{"compound": "yttrium aluminum garnet (Y3Al5O12)", "system": "copper interstitial, optimal growth conditions for doping, Cu at 0 eV on a chemical-potential scale where the pure element is 0", "method": "r²SCAN with HSE06 band edges + a polaron self-interaction correction", "remark": "a lower state may be missing; not checked against measurements", "formation energy with Fermi level at valence band top (charge 0) [eV]": 6.38}
{"compound": "alpha-GaN", "system": "titanium interstitial, total spin moment of 1 μB in the +3 charge state and 2 μB in the +2 charge state", "method": "DD-r²SCAN", "remark": "one vibration describes it poorly; such barriers missed their lab check, and real ones can be far lower", "Marcus capture barrier (electron capture at charge +3) [eV]": 0.12, "Marcus capture barrier (hole capture at charge +2) [eV]": 0.30}
{"compound": "α-cristobalite SiO2 (101) with silanol number αOH = 4.9 nm⁻² (single silanols)", "system": "O atom (in C8H12HfNO2; bonded to C and Hf; accepting an H bond from O; one of 2 alike) of the adsorbed product of the step O-Hf(C5H5)(NMe2)2* + HCOOH → O-Hf(C5H5)(NMe2)(O2CH)* + HNMe2 (earlier: HfCp(NMe2)3 binds at O-H and loses NMe2 as HNMe2), surface coverage 0.61 nm⁻²", "method": "PBEsol ΔSCF on r²SCAN+rVV10 geometries", "remark": "not checked against measurements; the product may have lower forms", "core-level O 1s binding-energy shift (relative to O bonded to C in gaseous HCOOH) [eV]": -0.92}
{"compound": "Si(100)-(2×1), with one H on each dimer atom, carrying the product of Si-H* + MoCl5 → Si-MoCl4* + HCl", "system": "H2 adsorbed, simulation cell cross-section 1.18 nm²", "method": "transition-state theory on optB88-vdW//r²SCAN+rVV10", "remark": "not checked against measurements", "log10 of the rate constant of molecular desorption in s⁻¹ (150 °C)": 12.2, "log10 of the rate constant of molecular desorption in s⁻¹ (250 °C)": 12.1, "log10 of the rate constant of molecular desorption in s⁻¹ (350 °C)": 12.1, "log10 of the rate constant of molecular desorption in s⁻¹ (450 °C)": 12.0}
{"compound": "aqueous equilibrium [Au(H2O)2]⁺ + S2O3²⁻ ⇌ [Au(S2O3)(H2O)]⁻ + H2O", "system": "ligand, in any protonation state: thiosulfate", "method": "ωB97M-V/C-PCM//B3LYP-D4 with no outer waters", "remark": "the same calculation in ωB97M-V/SMD missed its lab check", "log10 of the binding constant at 25 °C": 26.9}
{"compound": "ordered Hf0.5Zr0.5O2", "space_group": "P2_1, No. 4", "system": "germanium replacing zirconium, alloy with an ordered atomic arrangement", "method": "HSE06", "remark": "the host's gap may be too narrow", "transition level above valence band (0/-2) [eV]": 3.90, "transition level below conduction band (0/-2) [eV]": 1.85}
{"compound": "4H-SiC", "system": "antimony replacing carbon, 4H polytype, C(h) site, neutral charge state, 1 unpaired electron, defect concentration 1×10²⁰ cm⁻³", "method": "PBEsol (partly with r²SCAN force constants) + T-matrix and Boltzmann transport", "remark": "the same calculation in r2SCAN missed its lab check; leaves out scattering by the defect's spin or reorientation; from a small supercell, whose images affect the defect strongly; sensitive to a small gap between the defect's levels", "mean phonon-defect scattering rate from the mass change alone (2 THz) [ns⁻¹]": 1.7, "mean phonon-defect scattering rate from the mass change alone (3 THz) [ns⁻¹]": 15, "mean phonon-defect scattering rate from the mass change alone (4 THz) [ns⁻¹]": 130, "mean phonon-defect scattering rate from the mass change alone (6 THz) [ns⁻¹]": 210, "mean phonon-defect scattering rate from the mass change alone (8 THz) [ns⁻¹]": 70, "mean phonon-defect scattering rate from the mass change alone (12 THz) [ns⁻¹]": 83}
{"compound": "LaRh3B2", "space_group": "P6/mmm, No. 191", "system": "r2SCAN-optimized geometry", "method": "LAK", "mean Fermi velocity [×10⁵ m/s]": 5.67}
{"compound": "gaseous Zn(NiPr2)", "system": "name: (diisopropylamido)zinc", "method": "ωB97M-V//ωB97X-D3(BJ)", "Zn 4s share of the extra electron's orbital in the relaxed anion [%]": 65, "N 2p share of the extra electron's orbital in the relaxed anion [%]": 14, "N 2s share of the extra electron's orbital in the relaxed anion [%]": 6, "share of the extra electron's orbital in the relaxed anion that lies outside the free atoms' occupied shells [%]": 11, "root-mean-square radius of the extra electron's orbital in the relaxed anion [Å]": 2.1}
{"compound": "surface reaction MoCl2(a) → MoCl(a) + Cl(a) on the Si termination of hexagonal MoSi2(10-11)", "method": "rev-vdW-DF2", "remark": "the barrier may be too low, as DFT didn't follow the whole path; the barrier may be far too high, as the path may not begin at the reactant's lowest pose; the path may not begin at the reactant's pose", "Mo-Cl distance in the transition state (breaking bond) [Å]": 2.82, "magnitude of the transition state's imaginary frequency (rigid slab) [cm-1]": 76, "net Bader charge on the adsorbate in the transition state [e]": -0.57, "zero-point correction to the forward barrier [eV]": -0.01}
{"compound": "complexation of aqueous [Si(OH)4] by C3H6O3 to form [Si(C3H5O3)(OH)3] with loss of H2O", "system": "ligand, in any protonation state: L-lactate", "method": "ωB97M-V/SMD//B3LYP-D4 with 12 explicit outer waters plus a DLPNO-CCSD(T) correction found without them", "remark": "not checked against measurements, and ωB97M-V/SMD's mean absolute error on binding constants is 1.8 log units", "log10 of the equilibrium constant at 25 °C": -2.7}
{"compound": "gaseous Ir(SiH3)(CO)2", "method": "ωB97X-D3(BJ)", "dipole moment [D]": 1.93}